Computed values

With DD-PBE0 on HSE06 geometries, we obtain for the Fe-P pair (Fe_Ga–P_N) in wurtzite gallium nitride (charge -1, spin 2, about Cs symmetry, nucleus: Ga with 3 N at 1.95 Å and 1 P at 2.20 Å, 3.75 Å from the atom with the most spin) (remark: the isotropic part lacks core polarization) a ⁶⁹Ga isotropic hyperfine coupling of -7.95 MHz and an anisotropic part (A∥ − a_iso)/2 of the ⁶⁹Ga hyperfine interaction of 0.23 MHz.

Calculations on the Fe-H pair (Fe_Ga–H_i) in β-gallium oxide [C2/m] (charge 0, spin 2, on the Ga site with 6 O at a mean 2.00 Å, about C1 symmetry, nucleus: Ga with 4 O at 1.81 to 1.86 Å, 3.38 Å from the atom with the most spin) with DD-PBE0 on HSE06 geometries (remark: the isotropic part lacks core polarization) yield a ⁶⁹Ga isotropic hyperfine coupling of 9.28 MHz and an anisotropic part (A∥ − a_iso)/2 of the ⁶⁹Ga hyperfine interaction of 0.67 MHz.